1. Sr2Pd2Ga (C2/c): DFT-r2SCAN ε′(633 nm) -6.9, imaginary dielectric function ε<sub>2</sub>(633 nm) 14
2. palladium bismuth selenide Pd<sub>7</sub>Bi<sub>2</sub>Se<sub>2</sub> (C2/m): DFT-r2SCAN ε′(633 nm) -0.19, imaginary dielectric function ε<sub>2</sub>(633 nm) 19
3. CaPb3 (Pm-3m): DFT-r2SCAN ε′(633 nm) -27, imaginary dielectric function ε<sub>2</sub>(633 nm) 14
4. Sn<sub>2</sub>AgSeS<sub>3</sub> (R-3m): r2SCAN+rVV10 ε′(633 nm) 10, imaginary dielectric function ε<sub>2</sub>(633 nm) 3.8
5. NbCo (Pnma): DFT-r2SCAN ε′(633 nm) 4.8, imaginary dielectric function ε<sub>2</sub>(633 nm) 38
6. yttrium rhodium antimonide Y<sub>2</sub>Rh<sub>5</sub>Sb<sub>2</sub> (P4/mmm): DFT-r2SCAN ε′(633 nm) -3.2, imaginary dielectric function ε<sub>2</sub>(633 nm) 22
7. Zr4PTe4 (C2/m): r2SCAN+rVV10 ε′(633 nm) 9.4, imaginary dielectric function ε<sub>2</sub>(633 nm) 20
8. ZrNiPdAl intermetallic (P-3m1): DFT-r2SCAN ε′(633 nm) 6.7, imaginary dielectric function ε<sub>2</sub>(633 nm) 12